First-principles data

Q: What does PBEsol give for a H<sub>i</sub><sup>0</sup> center in Nb<sub>2</sub>TaZrN<sub>4</sub> (P-6m2) (32-atom supercell, referenced to the pure elements)?
A: The defect formation enthalpy ΔH<sub>f</sub> is 0.68 eV.

Task: estimate the LDA result for a Sn<sub>Ge</sub> center in Pd<sub>2</sub>CaGe<sub>2</sub> (I4/mmm) (sublattice concentration 1/10).
Answer: density of states within about 0.4 eV of the Fermi energy 0.491 states/eV per atom

Task: estimate the PET-OMAD-S (machine-learned potential) result for a V<sub>Te</sub><sup>0</sup> center (site 2 of 4) in ReMo<sub>3</sub>S<sub>4</sub>Te<sub>4</sub> (Pm) (24-atom supercell, referenced to the pure elements) (remark: doubtful: it includes the strain energy of another functional's geometry).
Answer: defect formation enthalpy ΔH<sub>f</sub> 1.53 eV

Task: estimate the PET-MAD-S 1.6 (machine-learned potential) result for a Cu<sub>i</sub><sup>0</sup> center in copper (I4/mmm) (biaxially strained by -0.8% in the (001) plane, supercell of 27 atoms, pure-element chemical potentials).
Answer: defect formation enthalpy ΔH<sub>f</sub> 4.48 eV

Task: estimate the PBEsol result for an Al<sub>P</sub><sup>0</sup> center in zincblende aluminum monophosphide (F-43m) (32 atoms/cell).
Answer: avg. 1NN radial relaxation around the defect (+ outward, − inward) 0.169 Å and maximum change in position of a host atom 0.169 Å

Q: What does HSE06@PBE give for a (110)-oriented surface of PtSnSe<sub>4</sub> (Imma) (10.9 Å thick film)?
A: The ionization potential (IP) is 6.03 eV.

Q: What does PET-OMat-S (machine-learned potential) give for NbVSe<sub>4</sub> (P2<sub>1</sub>/c)?
A: The ΔH<sub>f</sub> is -0.62 eV/atom.

Q: What does WC give for a Sn<sub>P</sub> center in HgNa<sub>4</sub>P<sub>2</sub> (R-3m) (sublattice concentration 1/8) (remark: doubtful: the moment doesn't fit the electron count, so bands are partly filled on this k-mesh)?
A: The total spin moment per cell is 0.778 μ_B and the largest atomic spin magnetic moment is 0.119 μ_B.

Q: What does SevenNet-0 (machine-learned potential) give for a V<sub>Ti</sub><sup>0</sup> center (site 1 of 2) in Ti<sub>3</sub>CN<sub>2</sub> (Immm) (30-atom supercell, referenced to the pure elements)?
A: The defect formation enthalpy ΔH<sub>f</sub> is 4.69 eV.

Q: What does PBE+D3(BJ) give for a Sn<sub>Bi</sub> center (next to 6 Se) in Bi<sub>2</sub>Sb<sub>2</sub>Se<sub>3</sub>Te<sub>3</sub> (Cm) (sublattice concentration 1/6) (remark: doubtful: the k-points may have missed a band edge, or a crossing of bands)?
A: The calculated widest DOS gap near the Fermi level E<sub>F</sub> is 0.274 eV and the calculated HOMO-LUMO gap is 0.000 eV.

Task: estimate the PET-OMat-S (machine-learned potential) result for the (001) surface of HfZrN2 (Pmmn) (16.5 Å film).
Answer: surface formation energy 1.47 J m⁻²

Task: estimate the PBEsol result for a (11-20)-oriented surface of WZrC<sub>2</sub> (P-6m2) (9.3 Å thick film).
Answer: electron work function 3.89 eV

Task: estimate the PBE+D3(BJ) result for a V<sub>Mn</sub><sup>0</sup> center in manganese dichloride (Ccce) (24 atoms/cell).
Answer: avg. 1NN radial relaxation around the defect (+ outward, − inward) 0.191 Å and maximum change in position of a host atom 0.360 Å

Task: estimate the LDA result for a (100) slab of germanium(II) telluride (≈12 Å thick, Ge → Pb substitution at the outermost Ge sites).
Answer: calculated bandgap 0.39 eV

Q: What does PBE give for the (11-20) surface of LiGaSe2 (R3m) (8.1 Å film)?
A: The EA is 4.40 eV.

Task: estimate the PBEsol result for Sc<sub>3</sub>B<sub>5</sub>As<sub>7</sub>P (Pm).
Answer: mass density 4.744 g/cm3, average nearest-neighbor distance 2.126 Å, lattice parameter a 5.639 Å, b lattice parameter 3.353 Å, cell length c 13.94 Å and β angle of the conventional unit cell 98.65 degrees

Task: estimate the PBEsol result for a (11-20)-oriented surface of ScLiS<sub>2</sub> (P-6m2) (17.4 Å thick film).
Answer: EA 3.83 eV

Q: What does r2SCAN give for a (0001)-oriented surface of dhcp cobalt metal (6.0 Å thick film)?
A: The calculated bandgap is 0.00 eV.
When bulk Co (phase not stated) is measured, the band gap is 0 eV (a metal, no gap).

Task: estimate the SevenNet-0+D3(BJ) (machine-learned potential) result for a freestanding sheet of ZrPbBr<sub>6</sub> (P312) (thickness 1 layer).
Answer: ΔH<sub>f</sub> -1.40 eV/atom

Q: What does PET-OMAD-S (machine-learned potential) give for In2Al3As4Sb (Cm)?
A: The polycrystalline transverse sound velocity is 2.479 km s⁻¹ and the Debye characteristic temperature from elastic data is 277.6 K.

Q: What does PBEsol give for Ag<sub>2</sub>Ru (Fm-3m)?
A: The density of states at the Fermi energy is 0.431 states/eV per atom, the Fermi velocity averaged over the Fermi surface is 2.662 10⁵ m/s, the spin polarization near the Fermi level is -45.48 % and the largest atomic spin magnetic moment is 1.691 μ_B.

Q: What does PET-OMat-S (machine-learned potential) give for Sn<sub>3</sub>Cu<sub>2</sub>Ag<sub>2</sub>Ni<sub>8</sub>Sb (I4/mmm)?
A: The bulk modulus B is 140 GPa.

Task: estimate the LDA result for Pd<sub>2</sub>GeSi (Pmn2<sub>1</sub>) (remark: doubtful: it includes the strain energy of another functional's geometry).
Answer: ΔH<sub>f</sub> -0.55 eV/atom

Q: What does PBEsol give for a neutral Ni-on-Co antisite in Co3NiFe8 (Pm-3m) (24-atom cell)?
A: The density of states within about 0.4 eV of the Fermi energy is 0.915 states/eV per atom, the spin polarization near the Fermi level is -55.08 %, the total spin moment per cell is 53.09 μ_B and the largest atomic spin magnetic moment is 2.687 μ_B.

Task: estimate the MACE-MPA-0 (machine-learned potential) result for a Ba<sub>La</sub> center in LaN<sub>3</sub>O<sub>6</sub> (R3m) (sublattice concentration 1/5) (remark: doubtful: it relaxed to a cell whose proportions differ from the given one's by over 8%).
Answer: substitution energy 1.33 eV

Q: What does PBEsol give for a V<sub>In</sub><sup>0</sup> center in Al<sub>2</sub>GaInO<sub>6</sub> (R3) (40-atom supercell, referenced to the pure elements)?
A: The defect formation enthalpy ΔH<sub>f</sub> is 7.96 eV.

Task: estimate the vdW-DF2 result for the (010) surface of SnGeS2 (Cm) (7.9 Å film).
Answer: calculated bandgap 1.04 eV

Q: What does r2SCAN give for PdSi (P213) (remark: doubtful: it includes the strain energy of another functional's geometry)?
A: The ΔH<sub>f</sub> is -0.30 eV/atom.
As measured, PdSi (Pnma) has a formation enthalpy of -0.3 eV/atom.

Q: What does WC give for a (110)-oriented surface of rocksalt tin(II) selenide (Fm-3m) (6.3 Å thick film) (remark: doubtful: it includes the strain energy of another functional's geometry)?
A: The surface formation energy is 0.57 J m⁻².

Q: What does PBE give for a substitutional vanadium impurity at the Zr site (site 1 of 2) in Zr<sub>3</sub>HfO<sub>8</sub> (Immm) (sublattice concentration 1/6)?
A: The lattice parameter a is 6.454 Å, the b lattice parameter is 6.841 Å, the cell length c is 6.875 Å, the avg. dopant–NN distance (6 neighbors) is 2.006 Å and the change in average atomic volume is -2.808 %.

Task: estimate the HSE06@PBE result for a V<sub>Te</sub><sup>0</sup> center (next to 2 Cd and 2 Zn) in Zn<sub>2</sub>CdSTe<sub>2</sub> (Cm) (36 atoms/cell).
Answer: calculated widest DOS gap near the Fermi level E<sub>F</sub> 1.790 eV and calculated HOMO-LUMO gap 1.790 eV

Q: What does r2SCAN give for BiNa<sub>2</sub>SbO<sub>4</sub> (C2) (remark: doubtful: it includes the strain energy of another functional's geometry)?
A: The ΔH<sub>f</sub> is -1.59 eV/atom.